DFT results

According to rev-vdW-DF2, SiHCH3* → CH3* + SiH* on Cu(111) (remark: not checked against measurements) has a reaction energy relative to isolated adsorbed species, without coadsorbate interactions of 0.86 eV. At the r2SCAN-D4//rev-vdW-DF2 level, solid In(iPr-guan)(NMe2)2 (molecular crystal, space group P21/c, 4 formula units per primitive cell, hypothetical packing copied from the Ga analogue) (remark: the same calculation in rev-vdW-DF2 missed its lab check on differences between like compounds; the real compound may be bridged, and far less volatile) shows an electronic energy change on sublimation (no vibrational terms) of 107.6 kJ mol⁻¹, an enthalpy of sublimation at 298 K, estimated as the static sublimation energy minus 2RT of 102.7 kJ mol⁻¹ and a D4 dispersion contribution to the static sublimation energy of 68.8 kJ mol⁻¹. At the scalar-relativistic PBE0 level, an isolated system of one neutral molybdenum atom and one neutral silver atom (lowest electronic state found, head-on collision, by centre-of-mass energy) (remark: not checked against measurements) shows a minimum approach distance at an energy of 1 eV of 2.084 Å, a minimum approach distance at an energy of 3 eV of 1.943 Å, a minimum approach distance at an energy of 10 eV of 1.706 Å, a minimum approach distance at an energy of 30 eV of 1.448 Å, a minimum approach distance at an energy of 100 eV of 1.159 Å and a minimum approach distance at an energy of 300 eV of 0.921 Å. According to transition-state theory on optB88-vdW//r2SCAN+rVV10, RuO4 adsorbed on a full inhibitor layer of butanal (bound by butanal → C4H7O* + ½ H2; 3.8 per nm²) on bare ruthenium(0001) (1.57 nm² cell, gas at 10 Pa) (remark: not checked against measurements; it binds more strongly between the inhibitors; the adsorbed precursor is ionized, so this holds only at about one per cell; with estimated vibrations) has a log10(θ) at adsorption-desorption equilibrium for the intact molecule, 250 °C, reactions ignored of -1.7. According to r2SCAN-D4//ωB97X-D3(BJ), the gas-phase dissociative ionization e⁻ + ZrF4(thf) → ZrF4 + THF⁺ + 2 e⁻ (thf: tetrahydrofuran) (remark: not checked against measurements) has a 0 K thermochemical threshold energy of 9.88 eV. At the r2SCAN on r2SCAN+rVV10 geometries level, a Cl atom (bonded to H, and to Ru of the surface) of intact adsorbed HCl on pristine RuAl(110) (coverage 1.00 per nm²) (remark: at best metastable, as a reacted form is lower) shows a net Bader charge of the chlorine atom in the ground state of -0.33 e, a Bader charge on core-ionised Cl, counting the hole's positive charge of 0.07 e and a Bader electron gain ΔN of the adsorbate in response to core ionization (overestimates the transferred charge) of 0.62. At the GGA-PBEsol level, interstitial N in a TaC(001)/m-HfO2(001)/TaC(001) stack (2.0 Å from the electrode's outer plane at interface 1, 7.5×10¹³ per cm²) (remark: one site in one model; the defect moves or rebonds away from this site; not checked against measurements) shows a defect formation energy for electrons exchanged with the electrode Fermi level, with respect to N2 molecules of -1.71 eV. At the ωB97X-D3(BJ) level, gaseous SnH(OH)2⁺ (singlet, cation of: hydridodihydroxotin) shows a Sn–H distance (center to ligand) of 1.667 Å, a Sn–O distance (center to ligand) of 1.881 Å, a smallest H–Sn–O bond angle of 121 degrees, a largest hydrogen–tin–oxygen bond angle of 130 degrees and an angle O-Sn-O of 110 degrees.